Crystal	Symmetry	Functional	Result
ordered In₀.₁₂₅Ga₀.₈₇₅N	Cm	Kwant, on bands from HSE06 with spin-orbit coupling	peak tunnelling current density under forward bias -3.8 log₁₀ of A/cm²; area-specific tunnel resistance at V = 0 1.9 log₁₀ of Ω cm²; tunnelling current at a reverse bias of 0.3 V -0.8 log₁₀ of A/cm²
Zr₃Te₄	P-3m1	r2SCAN+D4	mass per unit volume 6.94 g cm⁻³; energy relative to the most stable decomposition products 95 meV atom⁻¹; D(EF) 0.66 per eV per atom